rev-vdW-DF2 run on CHC(O)CCHCO on the (100) surface of iridium finished: minimum bond length from adsorbed-species carbon to surface iridium = 2.03 Å, length of the C–H bond in the adsorbed state = 1.10 Å, largest C-C bond length inside the adsorbate = 1.51 Å, length of the C–O bond in the adsorbed state = 1.22 Å